Crystal, Symmetry, Case, Method, Remark, Result
Ca4SeS3, P2/c, at 600 K, r²SCAN, -, median mean free path (MFP) of heat-conducting phonons 28 nm; median speed of heat-carrying phonons 3.1 km/s; median lifetime of heat-carrying phonons 8.3 ps
Sr₃TeSe₂, Immm, conduction electrons, HSE06 + spin-orbit coupling, -, "Seebeck coefficient (1e+18 cm⁻³ doping, 300 K) -481 uV/K; Seebeck coefficient (1e+19 cm⁻³ doping, 300 K) -287 uV/K; Seebeck coefficient (1e+20 cm⁻³ doping, 300 K) -117 uV/K; Seebeck coefficient (1e+21 cm⁻³ doping, 300 K) -28 uV/K"
tetragonal Zn₂TiO₄, -, -, r²SCAN, -, largest electro-optic tensor element rij 0.29 pm/V; maximum electro-optic figure of merit n³r 3.07 pm/V; largest n³r divided by the dielectric constant along the field 0.15 pm/V
Ba₃In₂O₅F₂, I4/mmm, -, HSE, -, high-frequency relative permittivity 3.39; refraction index 1.84; birefringence 0.078; sub-bandgap reflectance 0.088; clamped-ion polarisability 21.2 Å³ per formula unit
SrZrV₂O₈, P-3m1, -, r²SCAN, has imaginary modes, high-frequency relative permittivity 3.75; refraction index 1.94; birefringence 0.085; sub-bandgap reflectance 0.102; clamped-ion polarisability 21.5 Å³ per formula unit; largest ωLO among the polar modes 1010 1/cm
TiP₂, Pnma, -, r²SCAN, -, heat of formation -0.9 eV/atom
SrGa₂As₂O₇, R32, -, r²SCAN, -, heat of formation -2.0 eV/atom
SrMn₂(P₂O₇)₂, P-1, -, r2SCAN+U and HSE06, -, ε(0) 8
MgCd2S3, Cmc21, -, r²SCAN, -, position of the strongest infrared absorption band 242 1/cm; integrated intensity of the strongest infrared absorption band 329 km/mol; infrared intensity sum 1851 km/mol; largest ωLO among the polar modes 378 1/cm
InGaN₂, Pmc2₁, -, r²SCAN, -, largest electro-optic tensor element rij 2.07 pm/V; maximum electro-optic figure of merit n³r 35.6 pm/V; largest n³r divided by the dielectric constant along the field 2.87 pm/V
Y₂CBr₂, R-3m, temperature: 600 K, r2SCAN+rVV10, -, median group velocity of heat-carrying phonons along the direction of highest thermal conductivity 2.2 km/s; median lifetime of the phonons responsible for heat conduction along the easiest heat-flow direction 5.2 ps
BiHgN, C2/m, -, r2SCAN+rVV10, "may be too low, without LO-TO splitting", highest phonon frequency ω_max 2356 1/cm